DFT results

V4Mo3Rh [Pmmm, no. 47] was studied in r²SCAN, where its formation energy equals -0.2 eV per atom.